Simulation summary

Calculations on Bi2GeN (space group P63/mmc) with DFT-r2SCAN yield a volume per atom of 21.4 Å^3/atom.

With EAM (force field), we obtain for Ti5TaCo6 (space group Cmmm) a volume per atom of 14.2 Å^3/atom.